Calculated properties

crystal  system  method  remark  result
a free-standing (100) film of 8 cation layers cut from tetragonal (P42/nmc) Hf0.5Zr0.5O2  indexed on a 3.6 × 3.6 × 5.2 Å cell, Hf and Zr in alternate planes, with 1 × (O replaced by 2 F) on each face per 37 Å² cell  r2SCAN on r2SCAN+rVV10 geometries  not checked against measurements; it may have no barrier to the lower form; only metastable  surface energy (mean of both faces, relative to the crystal and free HF and H2O at 0 K) 0.3 J/m2; total energy referenced to the monoclinic (P21/c) bulk crystal and isolated HF and H$_2$O at T = 0 K 192.6 meV per cation; size of the vacuum-level shift from one face to the other 0.00 eV
a free-standing (101) film of 5 cation layers cut from tetragonal (P42/nmc) HfO2  indexed on a 3.6 × 3.6 × 5.2 Å cell, at -1.5% biaxial strain, bare  PBEsol on r2SCAN+rVV10 geometries  not checked against measurements  surface energy (mean of both faces, relative to the equally strained crystal) 1.1 J/m2; energy with respect to strain-free monoclinic bulk (P21/c) 447.9 meV per cation; bulk energy change from the unstrained monoclinic (P21/c) phase to the parent crystal at the slab's strain 142.9 meV per cation; size of the vacuum-level shift from one face to the other 0.00 eV
a free-standing (001) film of 6 cation layers cut from polar orthorhombic (Pca21) ZrO2  polar axis c, 1×2 cell, with 2 × (OH⁻ added on the positive face and H⁺ added on the negative face) per 53 Å² cell  PBEsol on r2SCAN+rVV10 geometries  not checked against measurements  surface energy (mean of both faces, relative to the crystal and free H2O at 0 K) 1.1 J/m2; E − E$_{ref}$ (ref.: bulk monoclinic P21/c with isolated H$_2$O at 0 K) 352.3 meV per cation; parent-crystal ΔE vs. bulk monoclinic (P21/c) 52.3 meV per cation